Computed values

When Pt_4/hydroxylated α-Al2O3(0001) with 15.3 μ-OH per nm² (energetically best mounded or standing shape) is calculated with r2SCAN+rVV10, the smallest Pt-Pt separation within the cluster is 2.48 Å, the minimum distance to surface H atoms is 2.00 Å, the Σq_Bader over the cluster atoms is -0.17 e, the net Hirshfeld spin moment of the cluster is 2.0 Bohr magnetons and the energy to detach the cluster from the support with its shape held frozen (positive if bound) is 3.43 eV.
When a free-standing (112) film of 12 cation layers cut from tetragonal (P42/nmc) Hf0.5Zr0.5O2 (indexed on a 3.6 × 3.6 × 5.2 Å cell, Hf and Zr in alternate planes, bare) is calculated with one-shot HSE06 on r2SCAN+rVV10 orbitals and geometries (remark: not checked against measurements; it may have no barrier to the lower form; only metastable; the k-mesh can miss a band edge), the χ (bulk CBM, two-surface average) is 1.93 eV.
We ran LAK on r2SCAN geometries on a Ga atom (bonded to 4 O; 3.50 Å from the defect) at an O vacancy holding two H (charge +2; as one H on metal and a hydroxyl; the missing O was bonded to 1 In, 1 Ga and 1 Zn; nearest metals Ga at 1.6 Å, Zn at 2.0 Å, Zn at 3.0 Å, In at 3.0 Å and In at 3.6 Å) in low-density a-InGaZnO4 (ρ = 5.24 g/cm³) (remark: such values missed their lab check; a learned potential made the glass) and found that its NQCC C_Q for Ga-71 is 9.1 MHz.
We ran r2SCAN+rVV10 on Co(CO)3(NO) on clean NiAl(110) (coverage 1.08 × 10¹⁴ cm⁻², molecular state) and found that its distortion energy of the surface on adsorption is 0.54 eV, its adsorbate strain energy (distortion/interaction analysis) is 3.91 eV, its interaction energy (E_int) of the distorted fragments, adsorbate and surface is -6.86 eV and its ΔEc,nl on adsorption (nonlocal dispersion term) is -0.57 eV.
We ran rev-vdW-DF2//r2SCAN+rVV10 on the reaction Mo(NtBu)2(NMe2)* + H2 → MoH(NtBu)(NHtBu)(NMe2)* on a-SiO2 (4.1 OH/nm²) after the reaction O-H* + Mo(NtBu)2(NMe2)2 → O-Mo(NtBu)2(NMe2)* + HNMe2 (1.45 nm² supercell) (remark: not checked against measurements; one patch of a glass that a learned potential made; the slab has a lower form) and found that its ΔE‡ (from the adsorbed state) is 1.43 eV, its TS energy relative to separated reactants is 1.36 eV and its energy change from isolated reactants to adsorbed products, surface annealed is 0.33 eV.
When the gas-phase dissociative electron attachment e⁻ + AlMe(NH3) → Al(NH3) + CH3⁻ is calculated with r2SCAN-D4//ωB97X-D3(BJ) (remark: not checked against measurements; a structure keeps a stray imaginary mode), the minimum energy thermochemically required for the reaction at 0 K is 2.86 eV.
We ran RPBE//r2SCAN+rVV10 on the reaction O-H* + Hf(NMe2)4 → O-Hf(NMe2)3* + HNMe2 (first ligand exchange) on GaAs(110) with adsorbed OH (one per top Ga) and H (one per top As) (1.35 nm² surface cell) (remark: r2SCAN+rVV10 missed its lab check on barriers; a barrierless path may exist; a lower path may exist) and found that its transition-state energy relative to the adsorbed state is 0.04 eV, its transition state energy with respect to the isolated reactants is 0.88 eV, its reverse activation energy from the adsorbed products is 0.78 eV and its overall reaction barrier, maximum energy rise from any state to a subsequent state, including product desorption is 0.88 eV.
We ran transition-state theory on r2SCAN+rVV10 on the reaction Ru(EtCp)(dmpd) → Ru(EtCp)* + dmpd* (Ru(EtCp)(dmpd) = (2,4-dimethylpentadienyl)(ethylcyclopentadienyl)ruthenium) at a full inhibitor layer of butanethiol (bound by BuSH → C4H9S* + ½ H2; 5.6 per nm²) on clean TiN (100) facet (in-plane cell area 1.78 nm², pressure of the gas 10 Pa) (remark: not checked against measurements; a surface atom is drawn up, over an unknown barrier; from a constrained structure, not a true saddle; its electronic state is in doubt; the inhibitors move aside, over an unknown barrier; the reference layer relaxed to a lower form; the top may be a constrained point on the way into the layer; with estimated vibrations) and found that its log10 of the pre-exponential factor for the reaction from the adsorbed state in s⁻¹ at 250 °C is 13.9 and its decadic logarithm of the rate coefficient in s⁻¹ for reaction out of the adsorbed state at 250 °C is -62.7.